| crystal | symmetry | case | method | result |
|---|---|---|---|---|
| orthorhombic-I ZrO2 | #61 | - | the study of doping limits (r2SCAN, against HSE06's band edges) | p-type doping limit above the valence-band top 1.18 eV |
| Ni7PbGe12O32 | #8 | - | r2SCAN+U | energy of formation -1.6 eV/atom |
| HfIr3 | Pm-3m | - | r2SCAN meta-GGA | root-mean-square Fermi velocity 5.65 10⁵ m/s; plasma frequency along a 5.94 eV; plasma frequency along b 5.94 eV; plasma frequency along c 5.94 eV |
| rhombohedral Sb | R-3m | (02-21) surface | rev-vdW-DF2 | surface energy 0.4 J/m2 |